Computed values

Task: estimate the PBEsol result for CoAgAl6 (R-3).
Answer: density of states within about 0.2 eV of the Fermi level 0.411 states/eV per atom

Task: estimate the PET-OMat-S (machine-learned potential) result for Ca2NiI (P2_1/m).
Answer: volume 28 Å³/atom

Task: estimate the r2SCAN result for Zr4HgC2Bi (P-6m2).
Answer: volume 18 Å³/atom

Q: What does MACE-MPA-0 (machine-learned potential) give for BaZrPI (R3m)?
A: The elastic constant C44 is 20.67 GPa, the Poisson's ratio (Hill average) is 0.271, the longitudinal speed of sound in a polycrystal is 3.296 km/s, the transverse speed of sound in a polycrystal is 1.847 km/s and the elastic Debye temperature is 197.8 K.